Calculated properties

When an O atom (bonded to 2 In and 2 Zn; 3.79 Å from the defect) at interstitial H (charge +1; as a hydroxyl; nearest metals Zn at 2.2 Å, Zn at 2.5 Å, In at 2.6 Å, In at 2.6 Å and In at 2.8 Å) in amorphous indium-zinc oxide (1:2 In:Zn) is calculated with r2SCAN (remark: such values missed their lab check; a learned potential made the glass), the ¹⁷O NMR quadrupolar coupling parameter C_Q is 3.14 MHz and the quadrupole asymmetry parameter η is 0.69.
When the aqueous cleavage of the In-N bond of In(OH)F(H2O)-NHIn(OH)2(H2O) (a cluster model of InN) by HF (3 further explicit waters, etchant at 1 mol/L, a path on which the metal first binds the new group) is calculated with PBE0-D3(BJ)/SMD//B3LYP-D4 (remark: this method missed its lab check; the metal has fewer neighbors than in many solids, so may react far more easily than its film; the metal may hold too few waters; ωB97M-V's barriers on metals are below measured ones; forms with a further bridge, which can be much lower, were left out), the largest free energy barrier at 25 °C measured from the reactants or any preceding minimum is 62.1 kJ mol⁻¹ and the log10 of the pseudo-first-order Eyring rate constant per bond in s⁻¹ at 25 °C and 1 mol/L etchant is 1.9.
When the Ir_{Si} defect in 4H-SiC (4H polytype, charge 0, spin 1/2, on the hexagonal site of Si, about Cs symmetry, nucleus: Si with 4 C at 1.86 to 1.88 Å, 3.11 Å from the atom with the most spin, mean of 2 alike) is calculated with r2SCAN on HSE06 geometries, the site spin magnetisation (Voronoi-cell integration) is 0.030 electrons.
When an isolated Ru adatom on Ta(110) whose top layer contains Pb at a fraction of 1/4 is calculated with transition-state theory on r2SCAN+rVV10 (remark: not checked against measurements; the search for paths was incomplete; a saddle lies slightly off the traced path; a lower route may have been missed; the added element's arrangement is assumed; the prefactor is assumed, and may be tenfold off), the exchange frequency per pathway with a surface atom at 25 °C is 0.00037 s⁻¹, the exchange frequency per pathway with a surface atom at 100 °C is 0.57 s⁻¹, the exchange frequency per pathway with a surface atom at 250 °C is 2400 s⁻¹ and the exchange frequency per pathway with a surface atom at 400 °C is 250000 s⁻¹.